Simulation summary

Crystal  Case  Method  Remark  Result
(101) surface of α-cristobalite SiO2 with 4.9 Q³ silanols per nm²  reaction O-SiH2(NEt2)* + NH3 → O-SiH(NH2)(NEt2)* + H2 (co-reactant's ligand exchange; following O-H* + SiH2(NEt2)2 → O-SiH2(NEt2)* + HNEt2; the grafted Si is bonded to one O of the surface), 1.63 nm² supercell  transition-state theory on HSE06-D3(BJ)//r2SCAN+rVV10 with a ωB97M-V cluster correction  r2SCAN+rVV10 missed its lab check on barriers; a higher saddle may lie on the way  base-10 logarithm of the forward reaction rate (s⁻¹ per vacant site) for the gaseous reactant at 1 Torr and 100 °C -9.9; base-10 logarithm of the forward reaction rate (s⁻¹ per vacant site) for the gaseous reactant at 1 Torr and 200 °C -7.5; base-10 logarithm of the forward reaction rate (s⁻¹ per vacant site) for the gaseous reactant at 1 Torr and 300 °C -5.9; base-10 logarithm of the forward reaction rate (s⁻¹ per vacant site) for the gaseous reactant at 1 Torr and 400 °C -4.8; log10(k/s⁻¹) from the adsorbed state at 100 °C -7.8; log10(k/s⁻¹) from the adsorbed state at 200 °C -3.7
(111) surface of germanium with every outermost atom terminated by a single hydrogen atom  etch step (*Ge)GeH2F + HF(g) → *GeH + GeH2F2(g) (HF breaking the last Ge-Ge back bond), 1.25 nm² surface cell  transition-state theory on HSE06-D3(BJ)//r2SCAN+rVV10 with a ωB97M-V cluster correction  r2SCAN+rVV10 missed its lab check on barriers  base-10 logarithm of the reaction rate in s⁻¹ per unoccupied site, starting from the gaseous reactant at 1 Torr and 25 °C -23.3; base-10 logarithm of the reaction rate in s⁻¹ per unoccupied site, starting from the gaseous reactant at 1 Torr and 250 °C -12.2; base-10 logarithm of the reaction rate in s⁻¹ per unoccupied site, starting from the gaseous reactant at 1 Torr and 600 °C -6.1; log10(k/s⁻¹) for barrier crossing from the adsorbed state at 25 °C -19.4; log10(k/s⁻¹) for barrier crossing from the adsorbed state at 250 °C -5.9; log10(k/s⁻¹) for barrier crossing from the adsorbed state at 600 °C 1.2
Si(100)-(2×1), with one Cl on each dimer atom  etch step ClF3(g) → ClF (near the surface, with no covalent bond to it) + F (held as an anion, near the surface but with no covalent bond to it) + F (on the site's own Si), with the surface's Si-Si parted (the first reaction of ClF3 near the Si-Si dimer bond of (*Si)2(*SiCl)SiCl), 1.18 nm² cell  transition-state theory on HSE06-D3(BJ)//r2SCAN+rVV10 with a ωB97M-V cluster correction  r2SCAN+rVV10 missed its lab check on barriers; a spin crossing wasn't calculated; another bond may react more easily; the path was followed in a higher electronic state  base-10 logarithm of the reaction rate in s⁻¹ per unoccupied site, starting from the gaseous reactant at 1 Torr and 25 °C -7.3; base-10 logarithm of the reaction rate in s⁻¹ per unoccupied site, starting from the gaseous reactant at 1 Torr and 250 °C -3.5; base-10 logarithm of the reaction rate in s⁻¹ per unoccupied site, starting from the gaseous reactant at 1 Torr and 600 °C -1.3